We ran Boltzmann equation in r2SCAN on Al2C3N6 (space group R-3c) and found that its off-diagonal share of the lattice thermal conductivity at 300 K from r2SCAN Boltzmann transport is 4.69 %, its κ_L,max/κ_L,min (r2SCAN, 300 K) is 1.48, its smallest principal value of the lattice thermal conductivity tensor at 300 K calculated with the r²SCAN functional is 12.83 W/mK, its r2SCAN average phonon linewidth-to-frequency ratio at 300 K is 1.1 % and its average κ_L at 300 K (BTE, r2SCAN) is 14.89 W/mK.

When a (0001)-oriented surface of Fe2Ni7 (space group P-31m) is calculated with DFT (r2SCAN), the specific surface energy is 2.00 J m⁻².

When AlN3SiSr (space group Cc) is calculated with DFT (r2SCAN), the compression modulus is 172 GPa.

We ran DFT (r2SCAN) on Ca2RhZn6 (space group P-3m1) and found that its magnetic moment per atom is 0.00 μ_B/atom.

When Al5NpRu6 (space group C2/m) is calculated with Meep, on r2SCAN, the dense-line contrast of the mask is 97.3 % and the reticle-induced offset in best focus between two pitches is 5.5 nm.

When CrLaOTe2 (space group Pnma) is calculated with hybrid DFT (HSE06), the calculated band gap E_g is 0.68 eV.

We ran DFT (r2SCAN) on α-hafnium(IV) fluoride and found that its G-modulus is 64 GPa and its tensile modulus is 161 GPa.

When FeO7Sr3Ti (space group I4mm) is calculated with r2SCAN+U (remark: the magnetic order is undecided), the magnetic moment per atom is 0.33 μ_B/atom.

We ran DFT (r2SCAN) on Mn2CuAl3 (space group Cmmm) and found that its compression modulus is 109 GPa.

When MnFe5Co6 (space group Immm) is calculated with DFT (r2SCAN), the maximum local moment m_max is 3.39 Bohr magnetons, the J_s is 2.42 T, the absolute spin polarisation at the Fermi level is 45 % and the min(E_non-FM) − E_FM is 127 meV per magnetic atom.

When AgBi2Gd (space group P4/nmm) is calculated with r2SCAN+rVV10, the crystal density is 10.80 g/cm3, the formation energy with respect to competing phases is 8 meV per atom, the atomisation energy per atom is 3.67 eV per atom and the density of states at the Fermi energy is 0.30 per eV per atom.

When Ti2MoB6 (space group P6/mmm) is calculated with DFT (r2SCAN), the magnetic moment per atom is 0.00 μ_B/atom.

When Ga6Pd4Sr (space group P-6m2) is calculated with DFT (r2SCAN), the crystal density is 8.10 g/cm3, the formation energy with respect to competing phases is 49 meV per atom, the atomisation energy per atom is 3.81 eV per atom and the density of states at the Fermi energy is 0.30 per eV per atom.

When Na3Mg2SbO6 (space group C2/m) is calculated with r2SCAN+rVV10, without spin-orbit coupling, over all directions, the m_e* is 0.42 m₀.

We ran DFT (r2SCAN) on B6Cr2V3 (space group Cmmm) and found that its compression modulus is 303 GPa.

When indium vanadate-III is calculated with DFT (r2SCAN), the highest principal lattice thermal conductivity (LTC) at 300 K from an r2SCAN phonon BTE calculation is 14.95 W/mK.

When Ni2Si2Tb (space group I4/mmm) is calculated with DFT (r2SCAN), the enthalpy of formation is -0.88 eV per atom.

We ran DFT (r2SCAN) on Hf2Ta2C3 (space group C2/m) and found that its crystal density is 13.48 g/cm3, its formation energy with respect to competing phases is 39 meV per atom, its atomisation energy per atom is 8.24 eV per atom and its density of states at the Fermi energy is 0.28 per eV per atom.

We ran DFT (r2SCAN) on C4MgSc3 (space group Immm) and found that its crystal density is 3.55 g/cm3, its formation energy with respect to competing phases is 30 meV per atom, its atomisation energy per atom is 5.99 eV per atom and its density of states at the Fermi energy is 0.24 per eV per atom.

We ran DFT (r2SCAN) on Ga9Lu3Pt2 (space group Imm2) and found that its G-modulus is 33 GPa and its tensile modulus is 88 GPa.

We ran r2SCAN+DMFT at 600 K with a fixed double counting, paramagnetic on O9V4Zn2 (space group P-1) (double counting: fixed, kelvin: 600) and found that its calculated paramagnetic-phase band gap from dynamical mean-field theory is 0.0 eV, its largest long-lived local moment along one axis in paramagnetic DMFT is 1.63 Bohr magnetons and its maximum instantaneous local moment along a single axis (DMFT) is 2.01 Bohr magnetons.

When Al3Mn (space group I4/mmm) is calculated with DFT (r2SCAN), the magnetic moment per atom is 0.00 μ_B/atom.

We ran DFT (r2SCAN) on the (010) surface of SrPbGeO4 (space group P212121) and found that its specific surface energy is 0.60 J m⁻².

We ran DFT (r2SCAN) on SiTi2 (space group I4/mcm) and found that its electrical resistivity of a square nanowire 8 nm wide at 300 K (r2SCAN, with any SOC correction) is 26.5 μΩ cm, its electron mean free time in the Drude model at 300 K is 19.4 fs, its r2SCAN Ziman electron-phonon resistivity at 77 K, SOC-corrected where applicable is 2.34 μΩ cm, its r2SCAN plasma frequency is 3.14 eV, its phonon-limited TCR at 300 K (r2SCAN, including any SOC correction) is 0.398 % per K and its ρ_max/ρ_min over directions (r2SCAN, SOC-corrected where applicable) is 2.00.